Simulation summary

compound, symmetry, case, observed, method, remark, result
L12 Pd3Fe, Pm-3m, -, "ordered moment 3.1 μB (ordered, for Fe)", r2SCAN+rVV10, -, electronic DOS in a window of about ±0.2 eV centered on the Fermi energy 0.622 states/eV per atom; average Fermi velocity 3.855 10⁵ m/s; spin polarization near E_F -48.39 %; largest local spin magnetic moment μ_spin 3.524 Bohr magnetons
NbPtSe2Te2, P2/m, -, -, r2SCAN+rVV10, -, electronic DOS in a window of about ±0.2 eV centered on the Fermi energy 0.679 states/eV per atom
Li2Pt, P63/mmc, -, -, GGA-PBEsol, -, electronic DOS in a window of about ±0.2 eV centered on the Fermi energy 0.140 states/eV per atom
FeHI, P63/mmc, -, -, GGA-PBEsol, not the ground state, electronic DOS in a window of about ±0.2 eV centered on the Fermi energy 0.900 states/eV per atom; spin polarization near E_F -77.44 %; largest local spin magnetic moment μ_spin 2.502 Bohr magnetons
HfWN2, P-6m2, +2% (10-10) biaxial strain, -, DFT-LDA, -, electronic DOS in a window of about ±0.2 eV centered on the Fermi energy 0.155 states/eV per atom; average Fermi velocity 3.202 10⁵ m/s; elastic strain energy 17.89 meV atom⁻¹; direction-averaged in-plane stress σ_ip (positive for tension) 13.05 GPa
C40 tantalum disilicide, -, "+3% strain along the [1-100] axis, no transverse cell relaxation", -, r²SCAN, -, electronic DOS in a window of about ±0.2 eV centered on the Fermi energy 0.323 states/eV per atom; elastic strain energy 14.42 meV atom⁻¹; uniaxial tensile stress (negative in compression) 10.21 GPa
Co2ScSi2, I4/mmm, -, -, GGA-PBE, -, electronic DOS in a window of about ±0.2 eV centered on the Fermi energy 0.530 states/eV per atom; Drude plasma energy ħω_p averaged over directions 3.865 eV; ab-plane unscreened plasma frequency 3.309 eV; Drude ħω_p (c-axis component) 4.787 eV; direction-averaged resistivity scaling figure of merit (ρ_0λ) 14.05 10⁻¹⁶ Ω m²; ρ_0λ within the basal plane 17.08 10⁻¹⁶ Ω m²
CsCl-type ruthenium aluminide, -, -, -, LAK, -, electronic DOS in a window of about ±0.2 eV centered on the Fermi energy 0.779 states/eV per atom; average Fermi velocity 5.678 10⁵ m/s
SiGe, P63/mmc, -, -, GGA-PBEsol, -, electronic DOS in a window of about ±0.2 eV centered on the Fermi energy 0.367 states/eV per atom; energy relative to the Pmma phase 256.8 meV atom⁻¹
nickel germanide (NiGe), Pm-3m, -, -, GGA-PBEsol, -, electronic DOS in a window of about ±0.2 eV centered on the Fermi energy 0.486 states/eV per atom; average Fermi velocity 6.634 10⁵ m/s
FeCoNi2, Pmm2, -, -, GGA-PBEsol, -, electronic DOS in a window of about ±0.2 eV centered on the Fermi energy 0.721 states/eV per atom; spin polarization near E_F -57.79 %; largest local spin magnetic moment μ_spin 2.776 Bohr magnetons
PbGe2C, R3m, +1.6% (11-20) biaxial strain, -, LAK, -, electronic DOS in a window of about ±0.2 eV centered on the Fermi energy 0.085 states/eV per atom
WMoCo2Al4, Pmm2, "+1% biaxial strain in the (001) plane, other dimensions held", -, vdW-DF-cx, not the ground state, electronic DOS in a window of about ±0.2 eV centered on the Fermi energy 0.855 states/eV per atom; spin polarization near E_F 4.74 %; largest local spin magnetic moment μ_spin 0.740 Bohr magnetons
Ti2CrC2N, I4mm, -, -, WC, -, electronic DOS in a window of about ±0.2 eV centered on the Fermi energy 0.485 states/eV per atom; spin polarization near E_F 28.84 %; largest local spin magnetic moment μ_spin 1.498 Bohr magnetons
Pd2CoNiSn2Si2, Pm, -, -, revPBE, -, electronic DOS in a window of about ±0.2 eV centered on the Fermi energy 0.281 states/eV per atom
cubic Laves phase TaCo2, -, -, -, revTPSS, -, electronic DOS in a window of about ±0.2 eV centered on the Fermi energy 1.323 states/eV per atom; spin polarization near E_F -27.82 %; largest local spin magnetic moment μ_spin 0.400 Bohr magnetons